Computed values

Q: What does PBEsol give for germanium incorporated on the gallium sublattice (Ge_Ga) in Ga₂CuZr₆ [P31m] (substitution level 1/12)?
A: The near-Fermi-level density of states (DOS, window half-width ≈ 0.4 eV) is 1.124 states/eV per atom.

Task: estimate the r2SCAN result for nickel incorporated on the iron sublattice (Ni_Fe) in cubic perovskite FeBaO₃ (substitution level 1/7).
Answer: average distance from the dopant site to its 6 nearest neighbors 2.098 angstrom